Simulation summary

| crystal | case | method | remark | result |
|---|---|---|---|---|
| a Si vacancy with added 2 H near the interface of HfO2 on Si(001) | 3.1 Å into the Si from interface 1, the upper (001) face of Si against HfO2 | r2SCAN | one site in one model; this method missed its lab check | bond length Si-H (q = 0) 1.492 Å; harmonic Si-H stretch frequency at charge 0 2141 cm-1; Si-H stretching-mode wavenumber including anharmonicity, charge state 0 2049 cm-1; harmonic Si-D stretch wavenumber at charge state 0 1540 cm-1; anharmonically corrected Si-D stretch wavenumber for charge state 0 1493 cm-1 |
| O vacancy with added 2 H near the interface of SiO2 on Si(001) (model 2) | z = 5.2 Å into amorphous SiO2, with z = 0 at interface 1 | r2SCAN | one site in one model; this method missed its lab check | bond length Si-H (q = 0) 1.463 Å; harmonic Si-H stretch frequency at charge 0 2328 cm-1; Si-H stretching-mode wavenumber including anharmonicity, charge state 0 2265 cm-1; harmonic Si-D stretch wavenumber at charge state 0 1675 cm-1; anharmonically corrected Si-D stretch wavenumber for charge state 0 1642 cm-1 |
| oxygen-vacancy–hydrogen complex near the interface of SiO2-capped polar Al0.25Ga0.75N | interface 1, a-SiO2 on the metal face of Al0.25Ga0.75N(0001), 1.0 Å into the SiO2 | r2SCAN | one site in one model; this method missed its lab check | bond length Si-H (q = +1) 1.571 Å; harmonic Si-H stretch frequency at charge +1 1718 cm-1; Si-H stretching-mode wavenumber including anharmonicity, charge state +1 1649 cm-1; harmonic Si-D stretch wavenumber at charge state +1 1236 cm-1; anharmonically corrected Si-D stretch wavenumber for charge state +1 1200 cm-1 |
| Ge vacancy with added 3 H near the interface of pseudomorphic Si0.5Ge0.5 on Si(001) | d_int = 3.5 Å (in Si0.5Ge0.5, from interface #1) | r2SCAN | one site in one model; this method missed its lab check | bond length Si-H (q = -1) 1.471 Å; harmonic Si-H stretch frequency at charge -1 2272 cm-1; Si-H stretching-mode wavenumber including anharmonicity, charge state -1 2192 cm-1; harmonic Si-D stretch wavenumber at charge state -1 1635 cm-1; anharmonically corrected Si-D stretch wavenumber for charge state -1 1593 cm-1 |